Simulation summary

compound  system  method  remark  initial-state O 1s core-level shift (CLS) from the mean O binding energy in the defect-free film [eV]  ΔE_B(O 1s, initial state) with respect to the same site in the defect-free cell [eV]
amorphous phase of InGaZnO4 (270 K/ps quench)  O atom (bonded to 1 In, 1 Ga and 2 Zn; 3.57 Å from the defect) at an O vacancy (charge +2; the missing O was bonded to 1 In, 1 Ga and 2 Zn; nearest metals Zn at 1.6 Å, In at 2.3 Å, Zn at 2.3 Å, Ga at 2.7 Å and In at 3.4 Å)  r²SCAN  not checked against measurements; a learned potential made the glass; without the cell's charged background, about 0.2 eV higher per unit of positive charge; with the core hole its sign may differ  0.38  0.02